{"compound": "Ru(0001) on ZnO(11−20) (wurtzite structure)", "method": "r2SCAN+rVV10 with HSE06 band edges", "n-type Schottky barrier height [eV]": 0.262, "experiment": "Ru on ZnO: Schottky barrier for electrons 0.76 eV (epitaxial MBE film on sapphire)"}
{"compound": "Cr(110) on Al2O3(0001) (corundum structure)", "method": "r2SCAN+rVV10 with HSE06 band edges", "n-type Schottky barrier height [eV]": 4.44}
{"compound": "Ti3SiC2 on CdSe(000-1)", "method": "r2SCAN with HSE06 band edges", "remark": "this method failed a lab check: a barrier's change between two contacts on one III–V crystal; this method failed a lab check: a barrier's change between two nitrides or other such compounds on Si or Ge", "n-type Schottky barrier height [eV]": 0.199, "p-type Schottky barrier height [eV]": 1.22}
{"compound": "Fm-3m TaN(100) on C2/m Sc2Si2O7(010)", "method": "r2SCAN+rVV10 with HSE06 band edges", "remark": "this method failed a lab check: a barrier's change between two metals on one substrate", "n-type Schottky barrier height [eV]": 1.69, "p-type Schottky barrier height [eV]": 4.70}
{"compound": "P63/mmc Ta2AlC(0001) on P31c Ge3N4(10-10)", "method": "r2SCAN+rVV10 with HSE06 band edges", "remark": "this method failed a lab check: a barrier's change between two metals on one substrate", "n-type Schottky barrier height [eV]": 1.13, "p-type Schottky barrier height [eV]": 2.69}
{"compound": "AlGaAs2(110) contacted by Re", "method": "r2SCAN with HSE06 band edges", "remark": "this method failed a lab check: a barrier's change between two contacts on one III–V crystal; this method failed a lab check: a barrier's change between two nitrides or other such compounds on Si or Ge", "n-type Schottky barrier height [eV]": 0.606, "p-type Schottky barrier height [eV]": 1.13}
{"compound": "hexagonal Tm(0001) deposited on cubic Cs2GeF6(111)", "method": "r2SCAN+rVV10 with HSE06 band edges", "remark": "this method failed a lab check: a barrier's change between two metals on one substrate; 4f levels left out", "n-type Schottky barrier height [eV]": 0.376, "p-type Schottky barrier height [eV]": 8.42}
{"compound": "cubic Ta(111) deposited on InSe(0001) (P-6m2)", "method": "r2SCAN+rVV10 with HSE06 band edges", "remark": "this method failed a lab check: a barrier's change between two metals on one substrate", "n-type Schottky barrier height [eV]": 0.663, "p-type Schottky barrier height [eV]": 0.439}